{"formula": "gas-phase dissociation VEtCl3 → VEtCl2 + Cl", "xc": "CCSD(T)//ωB97X-D3(BJ)", "remark": "not checked against measurements; some of this molecule's thresholds have a large triples correction", "D_0 [eV]": 3.48}
{"formula": "F atom loss from gaseous SF5Br to form SF4Br", "xc": "CCSD(T)//ωB97X-D3(BJ)", "remark": "not checked against measurements; a species has a lower, rearranged form", "D_0 [eV]": 4.39}
{"formula": "the gas-phase dissociation SeMe(OtBu) → SeMe + OtBu", "xc": "PBE0-D3(BJ)//ωB97X-D3(BJ)", "remark": "not checked against measurements", "D_0 [eV]": 2.19}
{"formula": "gas-phase dissociation As(OH)(OiPr)2 → As(OiPr)2 + OH", "xc": "PBE0-D3(BJ)//ωB97X-D3(BJ)", "remark": "not checked against measurements", "D_0 [eV]": 3.76}